Computed values

We ran PET-MAD-S 1.6 (machine-learned potential) on trigonal Al2Ga4N3As3 (#156) (-3% biaxial strain in the (0001) plane) and found that its volume is 16 Å³/atom.
We ran r2SCAN+rVV10 on trigonal Ge2BiGaS5 (#156) (at 6 GPa) and found that its volume is 19 Å³/atom.